According to ωB97X-D3(BJ), gaseous CuCl(SMe2)⁺ (doublet, cation of: chloro(dimethyl sulfide)copper) has an internuclear separation R(Cu–Cl) of 2.058 Å, an internuclear separation R(Cu–S) of 2.203 Å and a θ(Cl–Cu–S) of 118 deg.

At the ωB97X-D3(BJ) level, gaseous CuCl(PMe3)⁺ (doublet, cation of: chloro(trimethylphosphine)copper) shows an internuclear separation R(Cu–Cl) of 2.075 Å, an internuclear separation R(Cu–P) of 2.239 Å and a θ(Cl–Cu–P) of 104 deg.

According to ωB97X-D3(BJ), the reactant complex of the gas-phase abstraction CuCl + SiCl3 → Cu + SiCl4 (S = 1/2) has a d(Cu–Cl) for the bond broken by the reaction of 2.09 Å, a Cu-Cl Mayer bond order (bond broken by the reaction) of 1.00, a separation of the silicon and chlorine atoms between which the reaction forms a bond of 4.04 Å and a Mayer bond order of the Si–Cl bond formed in the reaction of 0.07.

According to ωB97X-D3(BJ), the transition state of the gas-phase ligand exchange CuCl + AlH(CH3)2 → CuH + Al(CH3)2Cl (singlet path, step 1 of 2) has a d(Cu–Cl) for the bond broken by the reaction of 2.30 Å, a Cu-Cl Mayer bond order (bond broken by the reaction) of 0.52, a d(Al–H) for the bond broken by the reaction of 1.63 Å, an Al-H Mayer bond order (bond broken by the reaction) of 0.88, a separation of the copper and hydrogen atoms between which the reaction forms a bond of 2.40 Å and a Mayer bond order of the Cu–H bond formed in the reaction of 0.06.

According to ωB97X-D3(BJ), gaseous CuCl(PMe3)⁻ (doublet, anion of: chloro(trimethylphosphine)copper) (remark: the ion is at best metastable) has an internuclear separation R(Cu–Cl) of 2.296 Å, an internuclear separation R(Cu–P) of 2.258 Å and a θ(Cl–Cu–P) of 99 deg.

At the ωB97X-D3(BJ) level, the product complex of the gas-phase ligand exchange CuCl + Al(N(CH3)2)3 → Cu(N(CH3)2) + Al(N(CH3)2)2Cl (multiplicity = 1) shows a d(Cu–Cl) for the bond broken by the reaction of 3.45 Å, a Cu-Cl Mayer bond order (bond broken by the reaction) of 0.00, a d(Al–N) for the bond broken by the reaction of 1.93 Å, an Al-N Mayer bond order (bond broken by the reaction) of 0.64, a separation of the copper and nitrogen atoms between which the reaction forms a bond of 2.02 Å and a Mayer bond order of the Cu–N bond formed in the reaction of 0.53.

At the ωB97X-D3(BJ) level, the reactant complex of the gas-phase abstraction CuCl + SiH3 → Cu + SiH3Cl (S = 1/2) shows a d(Cu–Cl) for the bond broken by the reaction of 2.10 Å, a Cu-Cl Mayer bond order (bond broken by the reaction) of 0.95, a separation of the silicon and chlorine atoms between which the reaction forms a bond of 3.87 Å and a Mayer bond order of the Si–Cl bond formed in the reaction of 0.09.

At the ωB97X-D3(BJ) level, the reactant complex (RC) of the protolysis CuCl(g) + HCOOH(g) → Cu(HCOO)(g) + HCl(g) (multiplicity = 1) shows a d(Cu–Cl) for the bond broken by the reaction of 2.08 Å, a Cu-Cl Mayer bond order (bond broken by the reaction) of 0.95, a d(H–O) for the bond broken by the reaction of 0.98 Å, a H-O Mayer bond order (bond broken by the reaction) of 0.91, a separation of the copper and oxygen atoms between which the reaction forms a bond of 1.94 Å and a Mayer bond order of the Cu–O bond formed in the reaction of 0.42.